Calculations on rhombohedral Mg₂ScAlO₅ (space group No. 160) with r2SCAN yield a shear modulus of 69 GPa and a Young's modulus of 182 GPa.
With r2SCAN, we obtain for orthorhombic Sr₂Cu₂Al (space group No. 71) a shear modulus of 20 GPa and a Young's modulus of 50 GPa.
Calculations on triclinic SiO₂ (silica) (space group No. 2) with r²SCAN+rVV10 yield a shear modulus of 19 GPa and a Young's modulus of 41 GPa. In experiments on SiO2 (amorphous), the Young's modulus is 73 GPa (bulk). In experiments on SiO2 (amorphous, silica glass), the shear modulus is 31.2 GPa.
With r2SCAN, we obtain for monoclinic Ti₅Re₂O₁₄ (space group No. 14) a shear modulus of 114 GPa and a Young's modulus of 294 GPa.
With r2SCAN, we obtain for monoclinic YbSiO₃ (space group No. 15) a shear modulus of 48 GPa and a Young's modulus of 123 GPa.
With r²SCAN+rVV10, we obtain for rhombohedral Nb₂O₃(SO₄)₂ (space group No. 155) a shear modulus of 35 GPa and a Young's modulus of 83 GPa.
Calculations on ZnAl4As4Se (space group R3m) with r2SCAN yield a shear modulus of 42 GPa and a Young's modulus of 105 GPa.
With r²SCAN+D4, we obtain for tetragonal Hf₅Te₂ (space group No. 139) a shear modulus of 38 GPa and a Young's modulus of 93 GPa.